| Compound | Case | Theory | Remark | Result |
|---|---|---|---|---|
| thermal ALD of Mo5Si3 on Si-terminated Mo5Si3(110) from MoF6, then SiCl4, then H2 | doses: 10 Pa for 2 s then 100 Pa for 10 s then 100 Pa for 10 s, with 5 s purges | a mean-field microkinetic model on optB88-vdW//rev-vdW-DF2 (worse than guessing on published processes) | this model missed its lab check; saturation is unsure, as dense layers rebuild the surface; no growth of Mo5Si3; that may be false, as this functional puts deposition too far uphill | net Mo growth per cycle (200 °C) 0.00 atoms/nm²; net Si growth per cycle (200 °C) 0.00 atoms/nm²; net Mo growth per cycle (300 °C) 0.00 atoms/nm²; net Si growth per cycle (300 °C) 0.00 atoms/nm²; net Mo growth per cycle (400 °C) 0.019 atoms/nm²; net Si growth per cycle (400 °C) 0.00 atoms/nm² |
| thermal ALD of Mo2N on Mo/N-terminated β-Mo2N(001) from Mo(C6H6)2, then NH3 | doses: 10 Pa for 2 s then 100 Pa for 10 s, with 5 s purges | a mean-field microkinetic model on RPBE//rev-vdW-DF2 (worse than guessing on published processes) | this model missed its lab check; the model lacks some of a nitride's states, so a lack of growth may be false; the model has no sink for the precursor's carbon, so any that stays limits growth; saturation is unsure, as dense layers rebuild the surface; no growth of Mo2N; that may be false, as this functional puts deposition too far uphill | net Mo growth per cycle (100 °C) 0.00 atoms/nm²; net N growth per cycle (100 °C) 0.00 atoms/nm²; net Mo growth per cycle (200 °C) 0.00 atoms/nm²; net N growth per cycle (200 °C) 0.00 atoms/nm²; net Mo growth per cycle (300 °C) 0.00 atoms/nm²; net N growth per cycle (300 °C) 0.017 atoms/nm² |
| thermal ALD of MoSi2 by sequential MoF5 and then Si2H6 exposures on Mo/Si-terminated tetragonal-phase MoSi2(110) | doses: 10 Pa for 2 s then 100 Pa for 10 s, with 5 s purges | a mean-field microkinetic model on RPBE//rev-vdW-DF2 (worse than guessing on published processes) | this model missed its lab check; growth from the precursor alone may be false; some by-products' volatility is assumed; self-limited growth; the amount may depend on the film's assumed reach | net Mo growth per cycle (300 °C) 0.40 atoms/nm²; net Si growth per cycle (300 °C) 0.81 atoms/nm²; net Mo growth per cycle (400 °C) 2.9 atoms/nm²; net Si growth per cycle (400 °C) 5.8 atoms/nm² |
| Mo growth on the Mo(110) surface by thermal ALD with HMoCp(CO)3/H2O cycles | doses: 10 Pa for 2 s then 100 Pa for 10 s, with 5 s purges | a mean-field microkinetic model on RPBE//rev-vdW-DF2 (worse than guessing on published processes) | this model missed its lab check; the model has no sink for the precursor's carbon, so any that stays limits growth; saturation is unsure, as dense layers rebuild the surface; self-limited growth, with solid C favoured | net Mo growth per cycle (400 °C) 0.17 atoms/nm² |